individual Co adatom at the Rh(111) B-step with triangular microfacets / DFT-PBEsol / minimum Rh distance at the step's foot 2.40 angstrom / adatom Bader charge at the step's foot 0.31 e / absolute value of the Hirshfeld magnetic moment at the step's foot 2.07 μ_B